Calculated properties

| compound | case | functional | ¹H isotropic hyperfine coupling constant [MHz] | electron–nuclear dipolar coupling A_dip of ¹H (A∥ = A_iso + 2A_dip) [MHz] | atomic spin population (Voronoi partitioning) [electrons] |
|---|---|---|---|---|---|
| m-hafnia | complex formed by substitutional Ta on the Hf site and H at an interstitial site, charge -1, spin 1/2, about C1 symmetry, nucleus: H with 1 Ta at 1.79 Å and 1 Hf at 2.18 Å, part of the defect, 1.79 Å from the atom with the most spin | PBEsol on HSE06 geometries | -16.7 | 5.86 | 0.005 |